Calculated properties

HSE06@PBE run on trigonal ordered Mg₀.₅Zn₀.₅Se [P3m1] finished: calculated smallest direct gap = 2.774 eV
PBE run on tetragonal Ba2 Sb1 [I4/mmm] finished: volume = 44.4 Å³/atom
Stillinger-Weber (force field) run on trigonal ordered CdS₀.₇₅Te₀.₂₅ [P3m1], -3.6% (0001) biaxial strain finished: volume = 25.5 Å³/atom
MACE-MPA-0 (machine-learned potential) run on cubic As4 Cd3 Li4 Zn1 [P4̄3m], under an applied pressure of 2 GPa finished: volume = 19.7 Å³/atom
PBEsol run on trigonal praseodymium(III) oxide [P3̄m1], uniaxial [11̄00] strain of +3% finished: lattice constant a = 3.852 Å, lattice constant c = 5.813 Å, density = 7.501 g/cm³, mean distance to the nearest neighbour = 2.342 Å, shortest distance from Pr to its first shell of neighbours = 2.287 Å, longest distance from Pr to its first shell of neighbours = 2.718 Å; vs experiment: unstrained Pr2O3 (La2O3 type, P-3m1): a = 3.86, c = 6.018 Å; unstrained Pr2O3 (hexagonal, P-3m1): density = 6.9 g/cm³ (298 K)
HSE06@PBE run on monoclinic ordered Ge₀.₂₅Si₀.₇₅O₂ [C2], uniaxial [010] strain of -1.5% finished: calculated smallest direct gap = 6.751 eV
PBE+D3(BJ) run on orthorhombic Al3 As1 Sb2 [Imm2], -2% (001) biaxial strain finished: calculated smallest direct gap = 1.070 eV
PBE run on cubic In1 N4 V3 [Pm3̄m] (remark: not the ground state) finished: density of states within about 0.2 eV of the Fermi level = 0.767 states/eV per atom, spin polarisation near the Fermi level = 64.51 %, shear modulus (Hill average) = 113.4 GPa, Young's modulus (Hill average) = 290.9 GPa, elastic constant C12 = 143.8 GPa, elastic constant C44 = 110.1 GPa
LDA run on tetragonal magnesium oxide [P4₂/mnm] finished: static permittivity = 5.5; vs experiment: MgO (cubic, Fm-3m): static permittivity = 9.6
r2SCAN run on tetragonal Cd1 O4 Sc2 [I4̄], under an applied pressure of 4 GPa finished: mean electron mass = 0.57 m_e
GFN1-xTB (tight binding) run on tetragonal ordered Ge₀.₅Si₀.₅C [P4̄m2] finished: calculated smallest direct gap = 3.143 eV
HSE06@PBE run on normal spinel magnesium aluminate, -1% (001) biaxial strain finished: calculated band gap = 7.15 eV